First-principles data

## V2MoO8, two-dimensional crystal, uniaxial strain εxx = -0.5%, x ∥ shortest lattice vector
PBE results
mh* (harmonic average over directions): 6.282 m0
E_strain: 0.113 meV per atom
uniaxial membrane stress (negative in compression): -0.259 N/m

## Sn3SiO8 (space group Pmmm), (010) biaxial strain, ε = +2%
r2SCAN+rVV10 results
mh* (harmonic average over directions): 2.104 m0

## MgCd2Hg3S6 (space group P3m1)
PBEsol results
mh* (harmonic average over directions): 0.190 m0

## LiNbO3-type lithium metatantalate, uniaxial strain ε = -1.5% along [11-20]
r2SCAN results
mh* (harmonic average over directions): 1.867 m0
E_strain: 1.575 meV per atom
axial stress under uniaxial loading (tensile positive): -3.196 GPa

## In6P5As (space group Cm)
PBEsol results
mh* (harmonic average over directions): 0.088 m0

## SnSiO4 (space group P21), under 1.5 GPa
RPBE+D3 results
mh* (harmonic average over directions): 4.416 m0

## HfSiO4 (hafnium(IV) silicate) (space group F-43m)
PBEsol results
remark: doubtful
mh* (harmonic average over directions): 1.929 m0

## InAlP2 (space group P3m1), uniaxial strain ε = +1% along [1-100]
LDA results
mh* (harmonic average over directions): 0.247 m0

## orthorhombic barium lead oxide, uniaxial strain ε = -0.5% along [100]
GLLB-SC results
remark: doubtful: the differences between the cells may be largely numerical noise or rounding
mh* (harmonic average over directions): 0.665 m0

## YTaO4 (yttrium orthotantalate) (space group P-4m2)
r2SCAN results
remark: doubtful
mh* (harmonic average over directions): 1.389 m0

## Sn4Ge2HfSiO16 (space group Fmmm), [001]–[010] shear strain: +3.6%
r2SCAN results
mh* (harmonic average over directions): 1.947 m0
E_strain: 2.386 meV per atom
shear component of the stress tensor: 1.949 GPa

## Y3Sc2Al2N7 (space group R3m)
BLYP results
remark: doubtful: the gap is so narrow that the bands may be inverted
mh* (harmonic average over directions): 0.440 m0

## Rb4Si2GeCS2 (space group Cm), +2.4% [100] uniaxial strain, lateral dimensions fixed
PBE+D3 results
remark: doubtful
mh* (harmonic average over directions): 1.861 m0

## SnGeSi2O8 (space group Immm)
mBJ results
mh* (harmonic average over directions): 1.562 m0

## LuBiTa2Se8 (space group Cm)
PBEsol results
mh* (harmonic average over directions): 0.791 m0

## Ge2SSe (space group Pmn21), -1.5% biaxial strain in the (010) plane
rev-vdW-DF2 results
remark: doubtful
mh* (harmonic average over directions): 0.383 m0

## MoSeTe (space group P63mc)
LDA results
mh* (harmonic average over directions): 1.121 m0

## GaTaC2 (space group P63mc)
revPBE results
mh* (harmonic average over directions): 3.528 m0

## CaMnSe2 (space group I41/amd)
LDA results
remark: doubtful
mh* (harmonic average over directions): 0.612 m0

## Al2TeSe (space group P-6m2)
r2SCAN+D3(BJ) results
mh* (harmonic average over directions): 0.441 m0

## In2AlP2As (space group P3m1)
LDA results
mh* (harmonic average over directions): 0.114 m0

## AlSb (aluminium antimonide) (space group F-43m), keeping the GaSb lattice
r2SCAN+D4 results
mh* (harmonic average over directions): 0.210 m0
expt.: unstrained AlSb (F-43m): hole mass 0.4 m_e (mean value)

## Na2Si2O5 (space group Ccc2), -0.5% biaxial strain in the (001) plane
r2SCAN results
remark: doubtful
mh* (harmonic average over directions): 3.943 m0

## HfTi3O8 (space group C2/m), [100]–[010] shear strain: +2.25%
optB88-vdW results
mh* (harmonic average over directions): 2.494 m0
E_strain: 1.991 meV per atom
shear component of the stress tensor: 2.550 GPa